{"formula": "bare Cu(111) versus amorphous SiO2 with 4.1 OH per nm²", "case": "initial uptake of trimethylaluminium after the inhibitor bis(dimethylamino)dimethylsilane (100 Pa; a full layer wherever it stays), precursor at 10 Pa", "xc": "transition-state theory on r2SCAN+rVV10 (no better than guessing on published processes)", "remark": "this method missed its lab check on sticking probabilities; first steps on ideal surfaces, not a film's selectivity; one patch of a glass that a learned potential made; the limits are for a further step that takes 1 s or no time; the slab has a lower form; this approach missed its lab check on selectivity; uptake on Cu(111) may be too high; uptake on SiO2 is rough", "lower limit of log10 of the uptake rate on Cu(111) over that on SiO2 (150 °C)": -2.6, "lower limit of log10 of the uptake rate on Cu(111) over that on SiO2 (250 °C)": 3.0, "lower limit of log10 of the uptake rate on Cu(111) over that on SiO2 (350 °C)": 2.7, "upper limit of log10 of the uptake rate on Cu(111) over that on SiO2 (150 °C)": 6.0, "upper limit of log10 of the uptake rate on Cu(111) over that on SiO2 (250 °C)": 6.0, "upper limit of log10 of the uptake rate on Cu(111) over that on SiO2 (350 °C)": 5.9}